Calculated properties

When H$_\text{i}$-N$_\text{C}$ in 4H-SiC (4H polytype, charge +1, spin 1/2, on the quasi-cubic site of C, about Cs symmetry, nucleus: Si with 4 C at 1.88 to 1.91 Å and 1 H at 2.00 Å, 2.0 Å from the atom with the most spin) is calculated with PBEsol on HSE06 geometries (remark: this charge is never the stable one; the isotropic part lacks core polarization), the A$_{iso}$(²⁹Si) is -50.1 MHz and the anisotropic HF interaction constant b for ²⁹Si (defined by A∥ = a + 2b) is 0.05 MHz.

We ran PBEsol on HSE06 geometries on Nb$_\text{i}$ in Si (charge 0, spin 1/2, about C3v symmetry, nucleus: Si with 4 Si at 2.31 to 2.40 Å and 1 Nb at 2.52 Å, 2.52 Å from the atom with the most spin) (remark: sensitive to the k-mesh; rough, as it's sensitive to the k-mesh; the isotropic part lacks core polarization) and found that its A$_{iso}$(²⁹Si) is -1.89 MHz and its anisotropic HF interaction constant b for ²⁹Si (defined by A∥ = a + 2b) is -0.97 MHz.